First-principles data

Task: estimate the r2SCAN + Boltzmann transport with a constant mean free path result for cubic potassium metal (K) (#229) (crystal structure from r2SCAN) (remark: this method missed its lab check).
Answer: ordinary Hall effect (OHE) coefficient at 295 K (weak field, negative for electrons) -4.78 ×10⁻¹⁰ m³/C

Task: estimate the ωB97M-V//r2SCAN+rVV10 result for H₂O adsorbed on amorphous HfO₂ (F: 6.7 nm⁻²) (molecularly adsorbed at 0.84 per nm²) (remark: not checked against measurements; one small patch, and a learned potential made the glass; the surface is metastable, as it has a lower form; a bond of the surface opens).
Answer: E_slab+ads − E_slab − E_ads,free -1.29 eV

Q: What does HSE06 give for a C atom (bonded to 1 N at 1.52 Å and 3 Si at 1.96 to 1.98 Å; bonded to the added N; 1.3 Å into the 4H-SiC from the interface at the Si face (0001) of 4H-SiC) at a C dangling bond (backed by three C, a C on a Si site of the top layer) with N in place of the C (charge +1; spin moment 1 μB; 1.1 Å into the 4H-SiC from the interface at the Si face (0001) of 4H-SiC) in a stack of SiO2 on the polar faces of 4H-SiC (model 4) (remark: one small model of the interface)?
A: The IAO partial charge on C in the ground state is -0.66 e.

Q: What does RPBE//r2SCAN+rVV10 give for the reaction Si3H8(g) → SiH(SiH3)2* + H* (dissociative adsorption) at neighbouring atoms of two dimers in one row (bare Si and bare Si) on Si(001)-(2×1) with all other surface sites capped by H (2.36 nm² surface cell) (remark: not checked against measurements)?
A: The ΔE_ads before reaction (negative if bound) is 0.22 eV and the reaction energy from separated reactants to product is -1.94 eV.

Q: What does r2SCAN give for self-trapped holes (a peroxide at charge +2) in amorphous In-Zn oxide (In:Zn = 1:2) (remark: a learned potential made the glass; not checked against measurements, and a related check on crystals missed)?
A: The site-to-site standard deviation of the +2/0 thermodynamic transition level (sites at the valence band edge) is 0.14 eV and the VBM-referenced (+2/0) transition level standard deviation over sites at the upper edge of the valence band is 0.10 eV.

Q: What does PBEsol give for CaTiO₃ perovskite (2 Y_Ti + 1 O vacancy per 8 f.u.) (most stable configuration found, fully relaxed, P1 symmetry, pseudocubic a ≤ b ≤ c) (remark: the same calculation in PBEsol on the r2SCAN+rVV10 structure missed its lab check)?
A: The ε∞,aa is 5.01, the high-frequency relative permittivity ε∞ in the b direction is 4.92 and the ε∞ (E ∥ c) is 4.75.

Q: What does rev-vdW-DF2//r2SCAN+rVV10 give for the reaction O-H* + MoCl5 → O-MoCl4* + HCl at a full inhibitor layer of ethanol (bound by EtOH + OH* → C2H5O* + H2O; 5.4 per nm²) on amorphous Al2O3 with 7.2 OH per nm² (1.11 nm² cell) (remark: not checked against measurements; one patch of a glass that a learned potential made; the slab has a lower form)?
A: The net reaction energy with reactants and products at infinite separation is -0.04 eV.

Q: What does r2SCAN+rVV10 give for SO₂ on beta-Si₃N₄ (0001) having 6.0 NH₂/nm² plus 6.0 NH/nm² (molecularly adsorbed at 0.67 per nm²) (remark: not checked against measurements)?
A: The E_slab+ads − E_slab − E_ads,free is -0.68 eV.